Formula  Space group  Theory  Theoretical electronic band gap [eV]
Ni$_5$O$_6$  C2/m, no. 12  DFT-HSE06  1.60